DFT results

Compound & Symmetry & Method & Remark & Result \\
\hline
Hg2BOF3 & Cm & r²SCAN+rVV10 & - & density 6.94 g/cm³; cohesive energy 3.87 eV/atom \\
Tl2HgSnS4 & I-42m & r²SCAN+rVV10 & - & mean electron mass 0.58 m_e \\
LiBiI$_4$ & P2/c & r²SCAN+rVV10 & - & electron mass in the lightest direction 0.27 mₑ; electron mass in the heaviest direction 4.98 mₑ; density-of-states mass of the electrons 1.78 mₑ; electrons' distance to the next band at their edge 0.06 eV; electrons' least distance to the next band, among the states near their edge 0.03 eV; hole mass in the lightest direction 0.87 mₑ \\
MgSc$_2$O$_4$ & Imma & DFT-r2SCAN & - & volume 11.8 Å³/atom \\
Ba$_2$MgSi & P4/nmm & DFT-PBEsol & - & logarithmic mean energy of the phonons that couple 7.0 meV; product of λ and the phonons' mean square energy 29 meV² \\
Ho$_2$SbTe & P$\bar{6}$m2 & r²SCAN+rVV10 & - & energy of formation -1.44 eV/atom \\
K2CuBAs2 & C2/m & r²SCAN+rVV10 & without LO-TO splitting & top optical phonon 972 cm-1 \\
Hf$_4$Zr$_4$N & P3m1 & PBEsol, fully quasi-harmonic & - & mean linear thermal expansion at 300 K in the full quasi-harmonic approximation by PBEsol 6.5 10⁻⁶/K \\